Formula & Symmetry & System & Functional & Result \\
\hline
Ba3HfTi2O9 & P4/mmm & at 6 GPa & PET-OMat-S (machine-learned potential) & V/N 13.3 Å3/atom \\
Mn1 Na4 O8 V3 & P-1 & - & PBE+U & net spin moment 0.12 Bohr magnetons per atom \\
6H-SiC & P6₃mc & +1.6% biaxial strain in the (0001) plane & PET-OMAD-S (machine-learned potential) & E_strained − E_unstrained 9.083 meV per atom; mean in-plane stress σ∥ (positive = tensile) 8.543 GPa \\
Ba2HgH6 & I4/mmm & - & PET-OMAD-S (machine-learned potential) & V/N 14.3 Å3/atom \\